According to HSE06 hybrid DFT, a Ga vacancy near the interface of Al2O3 on GaN(0001) (0.8 Å into the GaN from interface 1, the Ga face, (0001), of GaN against Al2O3, at a site bonded to 3 N + 1 O) (remark: one site in one model; a broken-symmetry spin state; this method missed its lab check) has a Fermi-contact term A_iso for N-14, atom of highest spin density, q = 0 of 33.4 MHz.

At the HSE06 hybrid DFT level, the nitrogen-decorated oxygen vacancy close to the a-Al₂O₃/bixbyite-In₂O₃(001) interface (5.2 Å into the amorphous Al2O3 from interface 1) (remark: one site in one model; this method missed its lab check) shows a Fermi-contact term A_iso for N-14, atom of highest spin density, q = +2 of 36.3 MHz.

At the HSE06 hybrid DFT level, an O vacancy with added N near the interface of amorphous HfO2 on amorphous InGa3Zn2O8 (0.7 Å into the amorphous InGa3Zn2O8 from interface 1) (remark: one site in one model; this method missed its lab check) shows a Fermi-contact term A_iso for N-14, atom of highest spin density, q = +2 of 33.6 MHz.

According to HSE06 hybrid DFT, near-interfacial V_O defect with one N atom added, a-HfO₂ on a-In₂O₃ (2.4 Å into the amorphous In2O3 from interface 1) (remark: one site in one model; this method missed its lab check) has a Fermi-contact term A_iso for N-14, atom of highest spin density, q = +2 of 26.1 MHz.

According to HSE06 hybrid DFT, an O vacancy near the interface of SiO₂ on Si₃N₄ (1.5 Å into the amorphous SiO2 from interface 1, at a site bonded to 2 Si) (remark: one site in one model; the carrier is trapped on other atoms nearby; this method missed its lab check) has a Fermi-contact term A_iso for N-14, atom of highest spin density, q = +1 of 14.3 MHz.

At the HSE06 hybrid DFT level, a near-interface O vacancy with added NH, for a-Al₂O₃ on a-InGaZnO₄ (6.4 Å into the amorphous InGaZnO4 from interface 1) (remark: one site in one model; this method missed its lab check) shows a Fermi-contact term A_iso for N-14, atom of highest spin density, q = +1 of 29.1 MHz.

At the HSE06 hybrid DFT level, an O vacancy with added N near the interface of amorphous Al2O3 on amorphous InGa3Zn2O8 (2.6 Å into the amorphous InGa3Zn2O8 from interface 1) (remark: one site in one model; this method missed its lab check) shows a Fermi-contact term A_iso for N-14, atom of highest spin density, q = 0 of 34.4 MHz.

At the HSE06 hybrid DFT level, an N dangling bond (backed by two Si) near the interface of Si3N4 on Si(111) (3.1 Å into the amorphous Si3N4 from interface 2) (remark: one site in one model; this method missed its lab check) shows a Fermi-contact term A_iso for N-14, atom of highest spin density, q = 0 of 24.0 MHz.

At the HSE06 hybrid DFT level, V_O with 2 N substituting for 2 adjacent O, near the amorphous SiO₂/amorphous InGaZnO₄ interface (0.8 Å into the amorphous InGaZnO4 from interface 1) (remark: one site in one model; this method missed its lab check) shows a Fermi-contact term A_iso for N-14, atom of highest spin density, q = +3 of 29.0 MHz.

At the HSE06 hybrid DFT level, a •N≡Al2Ga center near the Si₃N₄ interface with polar Al₀.₂₅Ga₀.₇₅N surfaces (1.0 Å into the Al0.25Ga0.75N from interface 2, the N face, (000-1), of Al0.25Ga0.75N against Si3N4) (remark: one site in one model; this method missed its lab check) shows a Fermi-contact term A_iso for N-14, atom of highest spin density, q = 0 of 29.0 MHz.

At the HSE06 hybrid DFT level, a near-interface O vacancy with added NH, for a-HfO₂ on a-InGaZn₄O₇ (0.2 Å into the amorphous HfO2 from interface 1) (remark: one site in one model; the passivant doesn't stay bonded at the defect; this method missed its lab check) shows a Fermi-contact term A_iso for N-14, atom of highest spin density, q = +1 of 20.9 MHz.

According to HSE06 hybrid DFT, V_O with 2 N substituting for 2 adjacent O, near the amorphous Al₂O₃/amorphous In₃GaZn₂O₈ interface (0.4 Å into the amorphous In3GaZn2O8 from interface 1) (remark: one site in one model; this method missed its lab check) has a Fermi-contact term A_iso for N-14, atom of highest spin density, q = +1 of 29.7 MHz.

At the HSE06 hybrid DFT level, near-interfacial V_O defect with one N atom added, a-Al₂O₃ on a-InGaZn₄O₇ (1.9 Å into the amorphous Al2O3 from interface 1) (remark: one site in one model; this method missed its lab check) shows a Fermi-contact term A_iso for N-14, atom of highest spin density, q = 0 of 24.3 MHz.

According to HSE06 hybrid DFT, an O vacancy with added N near the interface of orthorhombic Hf0.5Zr0.5O2(100) on amorphous SiO2 (0.3 Å into the orthorhombic Hf0.5Zr0.5O2 from interface 1) (remark: one site in one model; this method missed its lab check) has a Fermi-contact term A_iso for N-14, atom of highest spin density, q = 0 of 26.9 MHz.

At the HSE06 hybrid DFT level, near-interfacial V_O defect with one N atom added, a-HfO₂ on a-In₃GaZn₂O₈ (6.4 Å into the amorphous In3GaZn2O8 from interface 1) (remark: one site in one model; this method missed its lab check) shows a Fermi-contact term A_iso for N-14, atom of highest spin density, q = 0 of 24.8 MHz.

At the HSE06 hybrid DFT level, an N(Si)2 dangling-bond defect near the Si(001)/Si₄O₅N₂ interface (3.7 Å into the amorphous Si4O5N2 from interface 2) (remark: one site in one model; this method missed its lab check) shows a Fermi-contact term A_iso for N-14, atom of highest spin density, q = 0 of 21.8 MHz.

At the HSE06 hybrid DFT level, an N(Si)2 dangling-bond defect near the Si(001)/Si₂N₂O interface (4.7 Å into the amorphous Si2N2O from interface 2) (remark: one site in one model; this method missed its lab check) shows a Fermi-contact term A_iso for N-14, atom of highest spin density, q = 0 of 22.2 MHz.